r2SCAN predicts that an O atom (bonded to 4 In; 3.34 Å from the defect) at an O vacancy (charge 0; the missing O was bonded to 3 In; nearest metals In at 1.6 Å, In at 1.9 Å, In at 2.3 Å, In at 3.3 Å and In at 3.5 Å) in amorphous In-Ga oxide (In:Ga = 2:1) (remark: such values missed their lab check; a learned potential made the glass) has a ¹⁷O quadrupolar coupling constant C_Q of 2.55 MHz and an asymmetry parameter of the nuclear quadrupole interaction of 0.55.

HSE06 on r²SCAN geometries gives an O atom (neighbours Zn at 1.89 Å (which has 4 O), Zn at 1.98 Å (4 O), Zn at 2.04 Å (3 O), Zn at 2.14 Å (4 O); 2.98 Å from the defect) at interstitial H (charge -1; as H on metal; nearest metals Zn at 1.6 Å, Zn at 1.8 Å, Ga at 3.2 Å, Ga at 3.4 Å and Zn at 3.5 Å) in gallium zinc oxide (amorphous, 1 Ga per 2 Zn) (remark: such values missed their lab check; a learned potential made the glass; usually not the lowest form at this charge; includes a lasting rearrangement of the glass; the sign means little, as η is near 1) a ¹⁷O quadrupolar coupling constant C_Q of 1.88 MHz and an asymmetry parameter of the nuclear quadrupole interaction of 0.99.

LAK on r²SCAN geometries gives an O atom (bonded to 1 In and 2 Ga; 3.01 Å from the defect) at an O vacancy holding one H (charge +1; as H on metal; the missing O was bonded to 4 Ga; nearest metals Ga at 1.9 Å, Ga at 2.1 Å, Ga at 2.5 Å, Ga at 2.7 Å and Ga at 3.0 Å) in indium gallium oxide (amorphous, 1 In per 5 Ga) (remark: such values missed their lab check; a learned potential made the glass; the structure isn't a minimum in HSE06; includes a lasting rearrangement of the glass) a ¹⁷O quadrupolar coupling constant C_Q of 5.08 MHz.

HSE06 on r²SCAN geometries gives an O atom (bonded to 2 Ga and 1 Zn; 2.63 Å from the defect) at an O vacancy holding two H (charge 0; as two H on metals; the missing O was bonded to 2 Ga and 1 Zn; nearest metals Ga at 1.8 Å, Zn at 2.0 Å, Zn at 3.0 Å, Zn at 3.1 Å and Ga at 3.2 Å) in gallium zinc oxide (amorphous, 1 Ga per 1 Zn) (remark: such values missed their lab check; a learned potential made the glass; includes a lasting rearrangement of the glass) a ¹⁷O quadrupolar coupling constant C_Q of 5.69 MHz.